Calculations on a Pt atom (bonded to 4 C, and to N of the surface) of intact adsorbed Pt(MeCp)Me3 on bare, unpassivated (10$\bar{1}$0) GaN (coverage 1.01 per nm²) with HSE06 ΔSCF on r2SCAN+rVV10 geometries (remark: not checked against measurements; partly dissociated, with a bond stretched by over 18%; at best metastable, as a reacted form is lower; less sure for a transition metal in a compound) yield a core-level Pt 4f7/2 binding-energy shift (relative to Pt bonded to 8 C in gaseous Pt(MeCp)Me3) of -0.30 eV.